At the optB88-vdW//rev-vdW-DF2 level, the reaction Cu(P(CH3)3)(Cp)* → Cu(Cp)* + P(CH3)3* on Al/Cu-terminated θ-CuAl2(101) (remark: the same calculation in rev-vdW-DF2 missed its lab check; a bond is so stretched that an adsorbate may be little more than its pieces) shows an activation energy (E_a) relative to the adsorbed reactant state of 0.57 eV.

At the r2SCAN+rVV10 level, one N2 molecule in vitreous SnO2 (at one cell's bottleneck, in a ring of 6 Sn and 6 O atoms, centred 1.28 Å from the nearest atom of the undisturbed glass, closest contact N to O 2.17 Å) (remark: a learned potential made the glass; bonds of the glass change; for the intact gas, which may also react with the glass; a lower path may be missing) shows a hopping distance for the barrier crossing of 2.6 angstrom, a greatest start-to-end displacement of an atom of the glass matrix in the activated hop of 2.0 angstrom, an activation energy for that single hop out of the shallower well (coarser computational settings) of 0.86 eV and a diffusion barrier of that individual hop from its more stable site, with coarser settings of 2.30 eV.

According to rev-vdW-DF2, the band of the symmetric Si-Cl stretch of Cl bonded to Si (mixed with the Ge-Si stretch of Si bonded to three Cl and Ge; one mode per cell) at the reacting site after the step SiCl2(g) + Cl* → SiCl3* (at a surface Ge atom next to Ge) on Cl-terminated Si(001)-(2×1) (2.4 nm² cell) (remark: not checked against measurements; the product may have lower forms) has an I_IR per cell (E ⊥ surface) of 18 km/mol.

According to hybrid DFT (HSE06), V_In defect in the interface region of Al2O3 on In0.5Ga0.5As(110) (7.0 Å into the In0.5Ga0.5As from interface 2, the lower (110) face of In0.5Ga0.5As against Al2O3, at a site bonded to 4 As) (remark: one site in one model; one charge is only metastable; the defect moves or rebonds away from this site; this method missed its lab check) has a Fermi level above the amorphous Al2O3 VBM at which charge states +1 and 0 have equal formation energy of 4.07 eV and a thermodynamic transition level (+1/0), energy below the conduction band minimum of amorphous Al2O3 of 1.36 eV.

According to HSE06 on r2SCAN geometries, a Ga atom (bonded to 4 O; 3.35 Å from the defect) at interstitial H (charge +1; as a hydroxyl; nearest metals Ga at 2.5 Å, Ga at 2.6 Å, Ga at 2.7 Å, Zn at 2.9 Å and Ga at 2.9 Å) in amorphous Ga-Zn-O with Ga:Zn = 2:1 (remark: such values missed their lab check; a learned potential made the glass; includes a lasting rearrangement of the glass) has a quadrupole interaction constant C_Q of the ⁷¹Ga nucleus of 19.4 MHz.

According to DD-r2SCAN, the H_i–Va_O complex in ZrHfO4 in Pc, No. 7 (on the O site with 2 Hf + 1 Zr neighbours at a mean 2.11 Å, net spin 0 μB at charge +3 and 1 μB at charge +2) (remark: one charge is never the lowest (negative U); the pair isn't bound at some charges; such values missed their lab check) has a vertical emission energy for radiative capture of an electron by the defect in charge state +3 of 1.04 eV and a vertical photoionisation energy for electron release from charge state +2 of 3.49 eV.

According to r2SCAN on r2SCAN+rVV10 geometries, a Si atom (bonded to 3 H and N, and to N of the surface) of intact adsorbed SiH3(NMe2) on clean TiN(100) slab (coverage 0.86 per nm²) has a Bader atomic charge q(Si) in the electronic ground state of 2.83 e, a Bader charge on core-ionised Si, counting the hole's positive charge of 2.08 e and a screening electrons gained by the adsorbate with the core hole (Bader count, which overstates charge transfer) of 0.75.

At the rev-vdW-DF2 level, the reaction CH3OH* → CH3* + OH* on Ru(0001) precovered with 1.3 (Cp) per nm² (1.59 nm² cell) (remark: this method missed its lab check on clean surfaces' barriers; a structure isn't fully relaxed; a lower path, on which other bonds change too, may exist; the clean surface's cell may differ in width) shows a ΔE_a,app (covered − clean), with gas-phase reference states of -0.06 eV.

According to hybrid DFT (HSE06), tetragonal (P42/nmc) HfO2 with La on 12.5% of the cation sites, Si on 6.25% of the cation sites and compensating vacancies on 3.12% of the O sites (stress-free, one quasi-random Hf26La4Si2O62 cell) (remark: not checked against measurements; the tetragonal cell is distorted, and is tetragonal only on average) has a pseudocubic short-axis length of 5.136 angstrom, an intermediate pseudo-cubic cell parameter of 5.185 angstrom and a longest pseudocubic lattice constant of 5.192 angstrom.

According to hybrid DFT (HSE06), the Mg_Ga–Fe_Ga complex in α-GaN (charge -1, spin 5/2, about Cs symmetry, nucleus: N with 3 Ga at 1.94 Å and 1 Fe at 1.98 Å, 1.98 Å from the atom with the most spin, mean of 2 alike) has a site-projected net spin of p character (PAW sphere) of 0.094 electrons.

According to DFT (LDA), RP-structured Ba4Zr3O10 ((001) film at 0% biaxial strain, space group Cmce) (remark: not checked against measurements; its symmetry isn't settled) has a calculated band gap of 3.22 eV.

At the DFT (r2SCAN) level, an O atom (bonded to 1 In, 2 Ga and 1 Zn; 2.98 Å from the defect) at an O vacancy holding two H (charge 0; as two H on metals; the missing O was bonded to 1 In, 1 Ga and 1 Zn; nearest metals Zn at 2.1 Å, Ga at 2.2 Å, In at 2.6 Å, Ga at 2.8 Å and Zn at 3.1 Å) in amorphous multicomponent oxide with In, Ga and Zn cations in a mole ratio of 1:4:1 (remark: not checked against measurements; a learned potential made the glass; with the core hole its sign may differ) shows an initial-state O 1s core-level binding energy shift relative to the O average in the defect-free film of 0.13 eV and an O 1s binding energy shift in the initial-state approximation, relative to the same atom without the defect of 0.02 eV.